Computed values

RbCu3SSe (space group P3m1) by r2SCAN meta-GGA -> lowest optical phonon frequency at Γ (imaginary shown as negative) 67.72 cm⁻¹, average high-frequency dielectric constant 5.173, zero-frequency electronic refractive index (directional average) 2.274
TaPt2 (space group Cmcm) by DFT (PBEsol) -> lowest optical phonon frequency at Γ (imaginary shown as negative) 60.85 cm⁻¹
Ba$_{6}$ZrO$_{8}$ (space group Fm$\bar{3}$m, no. 225) by DFT (PBEsol) -> lowest optical phonon frequency at Γ (imaginary shown as negative) 23.88 cm⁻¹, direction-averaged lattice contribution to the thermal conductivity at room temperature 1.703 W/m-K, directionally averaged lattice thermal conductivity at room temperature without isotope scattering 1.704 W/m-K
SrPd$_{2}$Au (space group R$\bar{3}$m, no. 166) by DFT (PBEsol) -> lowest optical phonon frequency at Γ (imaginary shown as negative) 48.91 cm⁻¹, phonon-limited in-plane resistivity ρ$_{ab}$ at room temperature 7.127 micro-ohm cm, c-axis resistivity due to electron-phonon scattering at room temperature 40.59 micro-ohm cm, electron-phonon interaction constant lambda 0.258, electron mean free path at room temperature 14.70 nm
SrAuSn$_{2}$Si (space group I4mm, no. 107) by r2SCAN meta-GGA -> lowest optical phonon frequency at Γ (imaginary shown as negative) 64.44 cm⁻¹
Ca3Zr2TiN6 (space group C2/m) by MACE-MPA-0 (machine-learned potential) -> lowest optical phonon frequency at Γ (imaginary shown as negative) -98.72 cm⁻¹
Na4RaP2 (space group R-3m) by PET-MAD-S 1.6+D3(BJ) (machine-learned potential) -> lowest optical phonon frequency at Γ (imaginary shown as negative) 42.55 cm⁻¹
WSSe (space group R3m, no. 160), (0001) biaxial strain, ε = +1% by BEEF-vdW -> lowest optical phonon frequency at Γ (imaginary shown as negative) 193.2 cm⁻¹
Zr2NiAs4 (space group P-4m2) by PET-OMat-S (machine-learned potential) -> lowest optical phonon frequency at Γ (imaginary shown as negative) 88.27 cm⁻¹
Sc$_{4}$GeO$_{8}$ (space group C2/m, no. 12), lattice parameters set to Ga$_{4}$GeO$_{8}$ values by DFT (PBEsol) -> lowest optical phonon frequency at Γ (imaginary shown as negative) 123.4 cm⁻¹, average high-frequency dielectric constant 4.530, zero-frequency electronic refractive index (directional average) 2.128
ordered Hf$_{0.2}$Zr$_{0.8}$S$_{0.6}$Se$_{1.4}$ (space group P3m1, no. 156) by r²SCAN+D3(BJ) -> lowest optical phonon frequency at Γ (imaginary shown as negative) 13.41 cm⁻¹
KSnFI$_{2}$ (space group P2$_{1}$/m, no. 11) by SevenNet-l3i5+D3(BJ) (machine-learned potential) (remark: doubtful: it relaxed to a cell whose proportions differ from the given one's by over 8%) -> lowest optical phonon frequency at Γ (imaginary shown as negative) 32.00 cm⁻¹
ordered CdBr$_{1.5}$Cl$_{1.5}$ (space group C2, no. 5) by DFT (PBEsol) -> lowest optical phonon frequency at Γ (imaginary shown as negative) 23.50 cm⁻¹, average high-frequency dielectric constant 3.186, zero-frequency electronic refractive index (directional average) 1.785
PdIn$_{2}$ (space group I4/mcm, no. 140), (100) biaxial strain, ε = +1.6% by HSE06 hybrid DFT -> lowest optical phonon frequency at Γ (imaginary shown as negative) 73.41 cm⁻¹
Ti2Pt2GeSi (space group R3m), -3% biaxial strain in the (0001) plane, other dimensions held by r2SCAN meta-GGA -> lowest optical phonon frequency at Γ (imaginary shown as negative) 65.02 cm⁻¹, average high-frequency dielectric constant 16.31, zero-frequency electronic refractive index (directional average) 4.039
Ti2SSeTe2 (space group P3m1), -3.6% biaxial strain in the (0001) plane, other dimensions held by r²SCAN+rVV10 -> lowest optical phonon frequency at Γ (imaginary shown as negative) 27.62 cm⁻¹
B$_{3}$GaP$_{4}$ (space group P3m1, no. 156) by r2SCAN meta-GGA -> lowest optical phonon frequency at Γ (imaginary shown as negative) 99.53 cm⁻¹
HfNiBi (space group F$\bar{4}$3m, no. 216) by DFT (PBEsol) -> lowest optical phonon frequency at Γ (imaginary shown as negative) 136.3 cm⁻¹
CaZnBr$_{2}$ (space group R$\bar{3}$m, no. 166), lattice parameters set to CaHgBr$_{2}$ values by DFT (PBEsol) -> lowest optical phonon frequency at Γ (imaginary shown as negative) -31.64 cm⁻¹, average high-frequency dielectric constant 3.300, zero-frequency electronic refractive index (directional average) 1.817, signed birefringence (n$_{ε}$ − n$_{ω}$) -0.159
hexagonal diamond Si (space group P63/mmc), +1.5% biaxial strain in the (0001) plane by r2SCAN meta-GGA -> lowest optical phonon frequency at Γ (imaginary shown as negative) 110.4 cm⁻¹, direction-averaged lattice contribution to the thermal conductivity at room temperature 119.6 W/m-K, κ$_{L}$ perpendicular to c at room temperature 124.6 W/m-K, lattice contribution to the c-axis thermal conductivity at room temperature 109.5 W/m-K, directionally averaged lattice thermal conductivity at room temperature without isotope scattering 127.9 W/m-K [measured: unstrained Si (Fd-3m): thermal conductivity = 150 W/(m K) (bulk); unstrained Si (fcc, Fd-3m): thermal conductivity = 148 W/(m K) (298 K)]
MoNiAl$_{2}$ (space group P4/mmm, no. 123) by DFT (PBEsol) (remark: doubtful: differences from other cells or methods may come from unequal k-meshes, smearings or other settings) -> lowest optical phonon frequency at Γ (imaginary shown as negative) 118.6 cm⁻¹
Sr$_{3}$Lu$_{2}$Ag$_{2}$O$_{5}$Se$_{2}$ (space group I4/mmm, no. 139) by SevenNet-l3i5 (machine-learned potential) -> lowest optical phonon frequency at Γ (imaginary shown as negative) -85.56 cm⁻¹
ordered Hg$_{0.4}$Mg$_{0.6}$S$_{0.8}$Se$_{0.2}$ (space group R3m, no. 160) by DFT (PBEsol) -> lowest optical phonon frequency at Γ (imaginary shown as negative) 21.52 cm⁻¹
ordered CsCuS$_{0.5}$Se$_{0.5}$ (space group Amm2, no. 38) by MACE-MPA-0+D3(BJ) (machine-learned potential) -> lowest optical phonon frequency at Γ (imaginary shown as negative) 31.48 cm⁻¹
AsAt$_{3}$ (space group R$\bar{3}$, no. 148), under 3 GPa pressure by r²SCAN+D3(BJ) -> lowest optical phonon frequency at Γ (imaginary shown as negative) 39.01 cm⁻¹
Na$_{2}$CdCl$_{2}$Br$_{2}$ (space group I4/mmm, no. 139) by PET-OMat-S+D3(BJ) (machine-learned potential) -> lowest optical phonon frequency at Γ (imaginary shown as negative) -74.52 cm⁻¹
Cu$_{4}$TiTe$_{4}$ (space group I$\bar{4}$2m, no. 121), under 4 GPa pressure by DFT (PBEsol) -> lowest optical phonon frequency at Γ (imaginary shown as negative) 57.90 cm⁻¹
Cu2ZrTe3 (space group C2/m), at 6 GPa by r2SCAN meta-GGA -> lowest optical phonon frequency at Γ (imaginary shown as negative) 43.29 cm⁻¹
HfCrAg (space group P4/nmm, no. 129) by MACE-MPA-0 (machine-learned potential) -> lowest optical phonon frequency at Γ (imaginary shown as negative) 37.77 cm⁻¹
ordered Cd$_{0.2}$Zn$_{0.8}$Se$_{0.4}$Te$_{0.6}$ (space group R3m, no. 160), uniaxial [1$\bar{1}$00] strain of -1% by PET-OMat-S (machine-learned potential) -> lowest optical phonon frequency at Γ (imaginary shown as negative) 20.39 cm⁻¹
Sr3Al2As4 (space group C2/c), at 1.5 GPa by r2SCAN meta-GGA -> lowest optical phonon frequency at Γ (imaginary shown as negative) 59.64 cm⁻¹, average high-frequency dielectric constant 8.032, zero-frequency electronic refractive index (directional average) 2.834
RbAcSe$_{2}$ (space group P6$_{3}$/mmc, no. 194) by HSE06 hybrid DFT -> lowest optical phonon frequency at Γ (imaginary shown as negative) 24.38 cm⁻¹